Hf3Pd12Zn in P4/mmm / r2SCAN meta-GGA / absorption of a small sphere in water (400 to 700 nm): 8.0 μm²/μm³ / absorption of a small sphere in water (700 to 1350 nm): 3.0 μm²/μm³
Hf4CAs2N in P-3m1 / r2SCAN meta-GGA / nearest neighbours (Hf–N): 2.31 Å / nearest neighbours (Hf–C): 2.33 Å / nearest neighbours (Hf–As): 2.69 Å
LaTa3O9 in P2_1/m / r2SCAN meta-GGA / shear modulus: 88.6 GPa / Young's modulus: 219 GPa / Poisson ratio: 0.24 / density: 8.01 g/cm³ / hydrostatic bulk modulus: 137 GPa / universal anisotropy index: 0.62
Mn3Co2RhAs3 in Amm2 / r2SCAN meta-GGA / net moment: 1.08 μB per atom
Na4UO5 in I4/m / r2SCAN meta-GGA / field gradient Vzz (Na): 1.31 ×10²¹ V/m² / field gradient's asymmetry (Na): 0.13 / quadrupole coupling size (Na): 3.30 MHz / highest NQR line (Na): 1.66 MHz / field gradient Vzz (U): 4.79 ×10²¹ V/m² / field gradient's asymmetry (U): 0.00
CuPtO2 in Pmna / r2SCAN meta-GGA / net moment: 0.00 μB per atom
HfP2S7 in Fddd / r2SCAN+rVV10 / elastic constant (C11): 23.5 GPa / elastic constant (C12): 13.6 GPa / elastic constant (C13): 4.8 GPa / elastic constant (C22): 39.8 GPa / elastic constant (C23): 7.9 GPa / elastic constant (C33): 76.8 GPa
LaMg2Ga in Cmcm / r2SCAN meta-GGA / bulk modulus: 48 GPa
SrCu2Sn2 in I4/mmm / r2SCAN meta-GGA / mean Bader charge (Sr): 1.39 e / mean Bader charge (Cu): -0.30 e / mean Bader charge (Sn): -0.40 e
CaPdBi in F-43m / r2SCAN+rVV10 / wavelength (dip in reflectance): 660 nm / reflectance (dip in reflectance): 10 %
AgGa4Al3 in C2/m / r2SCAN meta-GGA / states at the Fermi level: 0.33 per eV per atom
La3CoO7 in Cmcm / HSE06 hybrid DFT / calculated band gap: 0.23 eV
Sc(H2PO4)3 in R3c / r2SCAN meta-GGA / field gradient Vzz (Sc): 0.55 ×10²¹ V/m² / field gradient's asymmetry (Sc): 0.00 / quadrupole coupling size (Sc): 2.91 MHz / highest NQR line (Sc): 0.624 MHz / field gradient Vzz (P): -4.77 ×10²¹ V/m² / field gradient's asymmetry (P): 0.61
MgZn4Te5 in P3m1 / r2SCAN+rVV10 / hole mass (in the ab plane): 0.64 m_e
CaCu2 in C2/m / r2SCAN meta-GGA / permittivity at 633 nm (ε1): -7.3 / permittivity at 633 nm (ε2): 7.4
TiPd6In5 in Cmmm / r2SCAN meta-GGA / electrons per atom (filled shells, In 5p): 2.2 / band centre from the Fermi level (filled shells, In 5p): -3.73 eV